Calculations on a T-phase (P42/nmc) Hf₀.₅Zr₀.₅O₂ (100) film with 8 layers of metal ions and vacuum on both sides (indexing cell: 3.6 × 3.6 × 5.2 Å, cation order: alternating Hf/Zr planes, H₂O coverage: 3 per 37 Å² cell on each face) with r2SCAN+rVV10 (remark: not checked against measurements; it may have no barrier to the lower form; only metastable) yield a mean cation Bader charge in cation layer 1 (counted from the surface, mean of both faces) of 2.65 e, a mean cation Bader charge in cation layer 2 (counted from the surface, mean of both faces) of 2.68 e, a mean cation Bader charge in cation layer 3 (counted from the surface, mean of both faces) of 2.67 e and a mean cation Bader charge in cation layer 4 (counted from the surface, mean of both faces) of 2.68 e.